Computed values

The (111) surface of LiMg₂Tl intermetallic in Fm3̄m, No. 225 (Li termination above Mg) was studied in r2SCAN meta-GGA, where its work function equals 2.63 eV.
The (211) surface of bismuth copper oxide (BiCu₂O₄) in I4₁/a, No. 88 (O termination above Cu, from the bulk band edges) was studied in HSE06 hybrid DFT, where its EA equals 5.03 eV.
Within HSE06 hybrid DFT, the (010) surface of tungsten molybdenum sulfide (WMoS₄) in Cmm2, No. 35 (2 S termination above WMo, from the bulk band edges) is found to have an ionization potential (IP) of 5.64 eV.
A missing Te atom in skippenite (Bi₂TeSe₂) was studied in r2SCAN+rVV10 with HSE06 band edges, where its transition level (2+/0) above E_v equals 0.76 eV and its transition level (2+/0) below E_c equals 0.43 eV.
The (011) surface of MgNiIr in Imma (ending in half a plane of Mg over Ir and, on the other side, ending in half a plane of Mg over Ni2Ir) was studied in r2SCAN meta-GGA, where its mean E_surf equals 2.03 J/m² and its tensile surface stress averaged over both faces and all in-plane directions equals 2.0 N/m.
The (110) surface of Ni₃In intermetallic in Pm3̄m, No. 221 (half a plane of Ni termination above NiIn) was studied in r2SCAN meta-GGA, where its mean in-plane tensile surface stress equals 1.8 N/m.
The (011̄2) surface of calcium palladium germanide (Ca₂Pd₃Ge) in R3̄m, No. 166 (half a plane of PdGe termination above Ca) was studied in r2SCAN meta-GGA, where its mean in-plane tensile surface stress equals 1.6 N/m.
The complex formed by an O interstitial and F at the O position in β-Ga₂O₃ was studied in PBE0 (remark: the host may rearrange around F_O–O_i(+2); the host may rearrange around F_O–O_i(+1)), where its double donor level (2+/+) above E_v equals 1.47 eV.
Within r2SCAN meta-GGA, the (010) surface of La2Zr2O7 in Cmc21 (ending in LaO over O, from the bulk band edges) is found to have an ionization potential (IP) of 6.50 eV.
Ge on the Ti site in TiGeO₄ in Cmmm, No. 65 (at the allowed chemical potentials that minimize its formation energy) was studied in r2SCAN with HSE06 band edges, where its energy of defect formation with the Fermi level at the gap centre equals 0.07 eV.
Within r2SCAN meta-GGA, a LaSiO₃F(101̄0) slab in P6̄2c, No. 190 (2 O termination above 2 La) is found to have a surface energy per unit area of 0.97 J/m².
Ti at the Nb position in Ba₃Nb₂O₂(PO₄)₄ in P1̄, No. 2 was studied in r2SCAN with HSE06 band edges, where its PL band width W(300 K) for electron capture by the 0 state equals 0.85 eV.
Within r2SCAN+U, ZnNiP4O12 in C2/c is found to have a calculated VBM–CBM gap of 4.90 eV.
Within RPA+ on r2SCAN's orbitals, Znᵢ diffusion in α-quartz SiO₂ (q = 0) (remark: this method missed its lab check) is found to have a migration energy E_m parallel to [0 0 1] of 0.07 eV.
Within RPA+ on HSE06's orbitals, Pdᵢ diffusion in β-Si₃N₄ (q = 0) (remark: this method missed its lab check) is found to have a migration energy E_m parallel to [0 0 1] of 0.23 eV.
The (103) surface of LaRh2Si2 in I4/mmm (ending in Rh over Si) was studied in r2SCAN meta-GGA, where its surface energy per unit area equals 1.39 J/m².
Within DD-RSH-CAM, Sb at the Sn position in ZnSnAsP in I2₁2₁2₁, No. 24 is found to have a donor level (+/0) above E_v of 1.22 eV and a donor level (+/0) below E_c of 0.00 eV.
Fe at the In position in chalcopyrite AgInS₂ (at the allowed chemical potentials that minimize its formation energy) was studied in r2SCAN with HSE06 band edges, where its defect formation energy at the valence band maximum (q = +1) equals 0.51 eV, its defect formation energy at the valence band maximum (q = 0) equals 0.32 eV and its defect formation energy at the valence band maximum (q = -1) equals 1.70 eV.
Within r2SCAN+rVV10 with HSE06 band edges, an interstitial H atom in Ba₂GeTe₂Se₂ in P2₁/m, No. 11 (remark: further charges may be stable) is found to have a transition level (+/-) above E_v of 0.82 eV and a transition level (+/-) below E_c of 0.73 eV.
Within r2SCAN meta-GGA, a Gd₂GeO₅(001) slab in P2₁/c, No. 14 (O (out of GdO) termination above Gd, Ge, half a plane of O, O, O, Gd (out of GdO), GdO, O, O, Gd, Ge, 4 O, Ge, Gd, O, O, GdO and GdO, from the bulk band edges) is found to have an ionization potential (IP) of 7.59 eV.
a scheelite-type KTcO₄(101) slab in I4₁/a, No. 88 (K termination above O) was studied in r2SCAN meta-GGA, where its surface energy per unit area equals 0.22 J/m².
Within r2SCAN with HSE06 band edges, P at the N position in pyrite-type PtN₂ (host decomposition products as atomic reservoirs) is found to have a defect formation energy at the valence band maximum (q = 0) of 1.28 eV.
Within r2SCAN meta-GGA, a NiAs-type CrSb(101̄1) slab (half a plane of Cr termination above Sb) is found to have a mean in-plane tensile surface stress of 0.3 N/m.
a CdSO₄(010) slab in Cmcm, No. 63 (2 O termination above S) was studied in r2SCAN meta-GGA, where its calculated E_g,surf equals 3.11 eV.